Within BEEF-vdW on rescaled rev-vdW-DF2 geometries, subsurface interstitial P under the N-terminated ε-TaN(10-11) surface (1.2 P atoms/nm², most stable site 2.15 to 4.3 Å deep) (remark: the same calculation in rev-vdW-DF2 missed its lab check on pure metals; a host atom moved far off its site) is found to have an energy change on absorbing one phosphorus atom from PH3 gas, leaving 3/2 H2 in the gas phase (negative if energy is released) of 6.37 eV and a relative energy (on-surface phosphorus taken as zero) of 8.36 eV.